First-principles data

optB88-vdW//rev-vdW-DF2 run on Ni2Si (Pnma), (111) surface, outer planes as cut: Si/Ni/Ni/Ni at depths of 0.0/0.6/0.7/0.9 Å, axes: 5.0 × 3.7 × 7.0 Å (remark: not checked against measurements) finished: work function = 5.1 eV [observed: Ni2Si (Pnma): work function 4.9 eV]
RPBE run on Ru(0001) with 25% of its top-layer atoms replaced by Cu (remark: the added element's arrangement is assumed) finished: work function = 4.7 eV